Simulation summary

amorphous SiO2 with 4.1 OH per nm², band of the bend of OH bonded to Si (mixed with the Si-O stretch of OH bonded to Si; the 2nd highest in wavenumber of 3 such; 2 modes per cell), 1.5 nm² cell / rev-vdW-DF2 (remark: not checked against measurements; one small patch, and a learned potential made the glass) / infrared intensity (per cell, field normal to the surface) 220 km/mol